Simulation summary

W4GeSi7 [Amm2]
functional: r²SCAN
formation energy per atom: -0.24 eV/atom

CdO$_{2}$Sn [#129]
functional: LDA
formation energy per atom: -1.28 eV/atom

jadeite (AlNaO$_{6}$Si$_{2}$)
functional: GGA-PBE
formation energy per atom: -2.70 eV/atom
experiment: formation enthalpy -3030.9 kJ/mol, or -3.1413 eV/atom (jadeite, 298 K)

AlCo$_{2}$Cu [#156]
functional: PET-OMat-S (machine-learned potential)
formation energy per atom: -0.01 eV/atom